rhombohedral LuAP [R3c, #161] by PBEsol → largest normal-mode wavenumber at the simulation cell's Brillouin-zone center 743.5 1/cm
cubic CdHg3Te4 [P-43m, #215] by Stillinger-Weber (force field) → largest normal-mode wavenumber at the simulation cell's Brillouin-zone center 186.6 1/cm, energy of mixing ΔE_mix (reference states: CdTe and HgTe, both in space group F-43m) 0.013 meV/atom
La4CrWO12 [Amm2] by PET-MAD-S 1.6 (machine-learned potential) → largest normal-mode wavenumber at the simulation cell's Brillouin-zone center 988.5 1/cm
monoclinic CsRbH4P2O8 [Pm, #6] by MACE-MPA-0 (machine-learned potential) → largest normal-mode wavenumber at the simulation cell's Brillouin-zone center 2750 1/cm
zinc telluride by PBEsol → largest normal-mode wavenumber at the simulation cell's Brillouin-zone center 183.1 1/cm
tetragonal CsLiCl2 [P4/nmm, #129] by PBEsol → largest normal-mode wavenumber at the simulation cell's Brillouin-zone center 385.1 1/cm
Si [Cmcm] by GFN1-xTB (tight binding) → largest normal-mode wavenumber at the simulation cell's Brillouin-zone center 439.6 1/cm
cubic CsKAgInCl6 [F-43m, #216] by PBEsol → largest normal-mode wavenumber at the simulation cell's Brillouin-zone center 284.2 1/cm
rhombohedral K4NaCuSb2 [R-3m, #166] by PBEsol → largest normal-mode wavenumber at the simulation cell's Brillouin-zone center 243.6 1/cm
monoclinic Ir4Pt2CoNiSi8 [Cm, #8] by SevenNet-l3i5 (machine-learned potential) → largest normal-mode wavenumber at the simulation cell's Brillouin-zone center 398.4 1/cm, energy of mixing ΔE_mix (reference states: Ir2PtNiSi4 and Ir2PtCoSi4, both in space group Pm) -2.478 meV/atom
cubic Pb4TeS3 [Pm-3m, #221] by r²SCAN → largest normal-mode wavenumber at the simulation cell's Brillouin-zone center 113.4 1/cm
monoclinic Ti3F6Br4Cl2 [C2/m, #12] by PET-MAD-S 1.6+D3(BJ) (machine-learned potential) → largest normal-mode wavenumber at the simulation cell's Brillouin-zone center 582.2 1/cm
In3W [Fm-3m] by PET-OMat-S (machine-learned potential) → largest normal-mode wavenumber at the simulation cell's Brillouin-zone center 117.2 1/cm
monoclinic BeZnCdTe3 [Cc, #9] by r²SCAN → largest normal-mode wavenumber at the simulation cell's Brillouin-zone center 439.9 1/cm, energy of mixing ΔE_mix (reference states: BeZn2Te3 and BeCd2Te3, both in space group Imm2) 4.645 meV/atom
Bi4O4IBr3 [Pm] by r²SCAN → largest normal-mode wavenumber at the simulation cell's Brillouin-zone center 502.9 1/cm, energy of mixing ΔE_mix (reference states: BiOBr and BiOI, both in space group Pnma) 6.921 meV/atom
wurtzite boron phosphide [P63mc, #186] by LDA → largest normal-mode wavenumber at the simulation cell's Brillouin-zone center 817.6 1/cm
orthorhombic In2AlGa5 [Fmmm, #69] by PET-OMat-S (machine-learned potential) (remark: doubtful: it relaxed to a cell whose proportions differ from the given one's by over 8%) → largest normal-mode wavenumber at the simulation cell's Brillouin-zone center 185.5 1/cm
Li4BrCl3 [Pm-3m] by r²SCAN → largest normal-mode wavenumber at the simulation cell's Brillouin-zone center 293.7 1/cm, energy of mixing ΔE_mix (reference states: LiCl and LiBr, both in space group Fm-3m) 12.58 meV/atom
monoclinic Al4PSbAs2 [Pm, #6] by r²SCAN → largest normal-mode wavenumber at the simulation cell's Brillouin-zone center 405.0 1/cm, energy of mixing ΔE_mix (reference states: Al4PAs3 and Al4PSb3, both in space group Pmm2) 19.76 meV/atom
cubic CsRbSnI6 [F-43m, #216] by PBE → largest normal-mode wavenumber at the simulation cell's Brillouin-zone center 151.1 1/cm
Ba4F4I3Cl [I4mm] by PBEsol → largest normal-mode wavenumber at the simulation cell's Brillouin-zone center 287.4 1/cm, energy of mixing ΔE_mix (reference states: BaFI and BaFCl, both in space group P4/nmm) 17.81 meV/atom
rhombohedral Mg3ZnSnSiO8 [R3m, #160] by r²SCAN → largest normal-mode wavenumber at the simulation cell's Brillouin-zone center 797.8 1/cm, energy of mixing ΔE_mix (reference states: Mg4SnSiO8 and Zn4SnSiO8, both in space group F-43m) -2.575 meV/atom
CsCdIBr2 [P4/mmm] by PBEsol → largest normal-mode wavenumber at the simulation cell's Brillouin-zone center 161.2 1/cm
tetragonal Zn2TeS [P-4m2, #115] by PBE+U+D3(BJ) → largest normal-mode wavenumber at the simulation cell's Brillouin-zone center 274.8 1/cm, energy of mixing ΔE_mix (reference states: ZnTe and ZnS, both in space group F-43m) 59.60 meV/atom